First-principles data

Crystal  Space group  Case  Functional  Remark  Result
Ag2TaAsO6  P-1  -  HISS  -  calculated electronic band gap 4.05 eV
AgCaGaLa  F-43m  -  HSEsol  -  near-Fermi-level density of states (DOS, window half-width ≈ 0.2 eV) 0.520 states/eV per atom; average v_F 5.239 10⁵ m/s; isotropic shear modulus μ (Hill approximation) 25.15 GPa; E_Hill 65.00 GPa; elastic stiffness constant C11 72.33 GPa; elastic stiffness constant C12 42.02 GPa
Ag2AlPd2  I4/mmm  +1.5% [100]/[001] shear strain  EAM (force field)  doubtful: it relaxed to a cell whose proportions differ from the given one's by over 8%  lowest q = 0 optical phonon frequency ν_opt (minus sign if imaginary) 63.18 1/cm
Na2O6TeTi  Fm-3m  -  DFT-LDA  -  electron band mass 0.45 m_0
In4LaCd  P4/mmm  -  PET-OMAD-S (machine-learned potential)  without LO-TO splitting  highest phonon wavenumber at q = 0 (without LO–TO splitting) 134 1/cm
AuNiSn  I4/mmm  +1.5% strain applied along the [100] axis  DFT (PBEsol)  without LO-TO splitting  highest phonon wavenumber at q = 0 (without LO–TO splitting) 203 1/cm
RbScTe2  R-3m  +0.5% uniaxial strain along [1-100]  DFT (PBEsol)  doubtful  mean high-frequency relative permittivity 8.361; mean long-wavelength refractive index 2.892
defect chalcopyrite Al2CdTe4  -  -  vdW-DF-cx  -  enthalpy of formation -0.43 eV per atom
Ti2Pt3  C2/m  -  PBEsol+DMFT  -  largest persistent d-electron local moment in the paramagnet 0.167 μ_B; instantaneous d-shell moment (maximum over sites) 1.590 μ_B; quasiparticle mass enhancement 1/Z 1.151
3R-AgGaO2  -  +6.75% [1-100]/[11-20] shear strain  rMS-RPBEl  -  E_strain 11.47 meV per atom; shear stress 4.691 GPa
Al2BCHf4  P-3m1  -  DFT-LDA  -  calculated electronic band gap 0.00 eV
PtRh  P4/mmm  -  OFR2  -  near-Fermi-level density of states (DOS, window half-width ≈ 0.2 eV) 1.742 states/eV per atom